When Si incorporated on the B sublattice neighboring a N vacancy in BN (F-43m) (charge +1, spin 1/2, about Cs symmetry, nucleus: B with 4 N at 1.54 to 1.57 Å, 2.54 Å from the atom with the most spin, mean of 2 alike) is calculated with r2SCAN on HSE06 geometries, the ¹¹B quadrupolar coupling constant C_Q is -0.27 MHz and the integrated spin magnetization in the atom's Voronoi volume is 0.004 electrons.